O-site N near the a-SiO2/a-InGaZnO4 interface, z = 2.5 Å into a-InGaZnO4 (z = 0 at interface 1), bonding neighbors: 1 Ga, 1 In, 1 Zn by hybrid DFT (HSE06) (remark: one site in one model; this method missed its lab check) -> isotropic hyperfine coupling constant A_iso of the 14N nucleus with the most spin density, charge state +2 33.8 MHz